First-principles data

Compound; System; Functional; Remark; Result
Sb-substituted 2H-MoSe2 (P63/mmc, 6.25% of the Se sublattice, 2.0×10²¹ dopants/cm³); ordered uncharged dopants in a bulk layered crystal, r2SCAN+rVV10-optimized lattice of the undoped material, spin-orbit effects ignored; r2SCAN on r2SCAN+rVV10 geometries; not checked against measurements; "valence-band shift ΔEv relative to the undoped crystal, aligned at the host cores 0.138 eV; spectral weight retained by the valence band edge 94 %; projection of the VBM state onto Sb 6.7 %; valence band edge spin splitting (minority minus majority) 0.038 eV; doping-induced conduction band edge shift (aligned at the host cores) 0.035 eV; spectral weight retained by the conduction band edge 95 %"
4H-SiC (P63mc) with S on 1.56% of the Si sites (7.6×10²⁰ cm⁻³); periodic array of neutral dopants, site beside 4 C (hexagonal), at the undoped r2SCAN lattice, site symmetry m, no spin-orbit coupling; r2SCAN meta-GGA; "not checked against measurements; another form is close in energy, and other methods may prefer it"; "valence-band shift ΔEv relative to the undoped crystal, aligned at the host cores 0.038 eV; spectral weight retained by the valence band edge 87 %; projection of the VBM state onto S 3.7 %; doping-induced conduction band edge shift (aligned at the host cores) 0.008 eV; spectral weight retained by the conduction band edge 64 %; atom-projected weight of S at the conduction band edge EC 2.6 %"
P63mc GaN containing 2.7×10²¹ cm⁻³ of Sn_N substitutional defects (6.25% of N sites); periodically repeated neutral dopants, lattice constants fixed at the undoped r2SCAN values, no SOC; r2SCAN meta-GGA; not checked against measurements; "valence-band shift ΔEv relative to the undoped crystal, aligned at the host cores -0.140 eV; spectral weight retained by the valence band edge 64 %; projection of the VBM state onto Sn 0.5 %; valence band edge spin splitting (minority minus majority) 0.006 eV; doping-induced conduction band edge shift (aligned at the host cores) -0.067 eV; spectral weight retained by the conduction band edge 75 %"
CdTe (space group F-43m) doped with 4.5×10²⁰ cm⁻³ N occupying 3.12% of the Te sublattice; non-SOC calculation, ordered array of charge-neutral dopants, undoped r2SCAN+rVV10 cell parameters; TASK on r2SCAN geometries; not checked against measurements; "valence-band shift ΔEv relative to the undoped crystal, aligned at the host cores 0.007 eV; spectral weight retained by the valence band edge 95 %; projection of the VBM state onto N 2.4 %; doping-induced conduction band edge shift (aligned at the host cores) -0.253 eV; spectral weight retained by the conduction band edge 83 %; atom-projected weight of N at the conduction band edge EC 3.2 %"
InSb (F-43m) with C on 3.12% of the In sites (4.5×10²⁰ cm⁻³); periodic array of neutral dopants, at the undoped r2SCAN+rVV10 lattice, no spin-orbit coupling; LAK on r2SCAN geometries; "not checked against measurements; its carriers are neither clearly free nor bound"; "valence-band shift ΔEv relative to the undoped crystal, aligned at the host cores -0.027 eV; spectral weight retained by the valence band edge 95 %; projection of the VBM state onto C 0.4 %; valence band edge spin splitting (minority minus majority) 0.004 eV"
InP (F-43m) with As on 3.12% of the P sites (6.1×10²⁰ cm⁻³); periodic array of neutral dopants, at the undoped r2SCAN+rVV10 lattice, no spin-orbit coupling; LAK on r2SCAN geometries; not checked against measurements; "valence-band shift ΔEv relative to the undoped crystal, aligned at the host cores 0.018 eV; spectral weight retained by the valence band edge 100 %; projection of the VBM state onto As 3.1 %; doping-induced conduction band edge shift (aligned at the host cores) 0.001 eV; spectral weight retained by the conduction band edge 100 %; atom-projected weight of As at the conduction band edge EC 1.3 %"
F-43m phase of ZnSe with N-for-Se substitution at 6.25% of the Se positions (doping level 1.4×10²¹ cm⁻³); periodically repeated neutral dopants, lattice constants fixed at the undoped r2SCAN values, no SOC; HSE06 on r2SCAN geometries; not checked against measurements; "valence-band shift ΔEv relative to the undoped crystal, aligned at the host cores 0.068 eV; spectral weight retained by the valence band edge 93 %; projection of the VBM state onto N 4.8 %; doping-induced conduction band edge shift (aligned at the host cores) -0.204 eV; spectral weight retained by the conduction band edge 94 %; atom-projected weight of N at the conduction band edge EC 4.3 %"
2H-WSe2 (space group P63/mmc) with Ru replacing 4.17% of the W atoms (6.7×10²⁰ cm⁻³); 3D bulk layered phase, charge-neutral ordered dopants, undoped r2SCAN+rVV10 cell, mm2 dopant site, no spin-orbit; r2SCAN on r2SCAN+rVV10 geometries; "not checked against measurements; another form is close in energy, and other methods may prefer it"; "valence-band shift ΔEv relative to the undoped crystal, aligned at the host cores -0.103 eV; spectral weight retained by the valence band edge 82 %; projection of the VBM state onto Ru 5.0 %; doping-induced conduction band edge shift (aligned at the host cores) -0.065 eV; spectral weight retained by the conduction band edge 81 %; atom-projected weight of Ru at the conduction band edge EC 6.7 %"